Computed values

crystal & space group & case & theory & mean outward shift of the defect site's first shell of neighbours [Å] & largest shift of a host atom [Å] \\
\hline
Ge5Si11 & Pm & neutral Si-on-Ge antisite (site 2 of 5), 32-atom cell & PBE & -0.038 & 0.047 \\
K$_4$ZnPAs & R3m, No. 160 & neutral P-on-As antisite, 28 atoms/cell & r2SCAN & -0.071 & 0.071 \\